Computed values

Task: estimate the DFT-HSE06 result for Na substituting for Ni in L12 Ni3Fe (Pm-3m) (1 in 24) (remark: doubtful: it includes the strain energy of another functional's geometry).
Answer: substitution energy E_sub 2.9 eV

Q: What does DFT (LDA) give for a (001)-oriented tetragonal Ti₆C₂N surface (P4₂/mnm, tetragonal) (9.2 Å thick layer)?
A: The density of states N(E) averaged over approximately E_F ± 0.2 eV is 0.929 states/eV per atom.

Task: estimate the DFT-PBEsol result for orthorhombic VTiSi₄ (F222, orthorhombic).
Answer: V/N 13 Å3/atom

Task: estimate the DFT-r2SCAN result for a zirconium-for-titanium substitution (ZrTi) in tetragonal TiIrRhGa (I4̄m2, tetragonal) (1 of 8 replaced).
Answer: density of states N(E) averaged over approximately E_F ± 0.4 eV 0.271 states/eV per atom